DFT results

| crystal | space group | system | functional | result |
|---|---|---|---|---|
| monoclinic Ca2Mg4AsBi3 | Cm | [001] axis strained by +2.4%, remaining dimensions unchanged | PBE | mean nearest-neighbour distance 2.929 Å; minimum first-shell coordination distance d_min of As 2.755 Å; longest As bond length in the first coordination shell 2.801 Å |
| hexagonal MoPdGe | P-62m | +3% biaxial strain in (10-10), no Poisson relaxation | PBE | mean nearest-neighbour distance 2.545 Å; minimum first-shell coordination distance d_min of Ge 2.442 Å; longest Ge bond length in the first coordination shell 2.711 Å |
| WS2 | - | sheet, in-plane strain: -2%, biaxial | PBE | mean nearest-neighbour distance 2.407 Å; vertical distance between the top and bottom atoms 3.189 Å; minimum first-shell coordination distance d_min of S 2.407 Å; longest S bond length in the first coordination shell 2.407 Å |
| monoclinic BaSnO2S | Pm | same cell size and shape as BaTiO2S | PBE | mean nearest-neighbour distance 2.228 Å; ⟨dNN⟩ (Sn site, 3-fold coordination) 2.019 Å |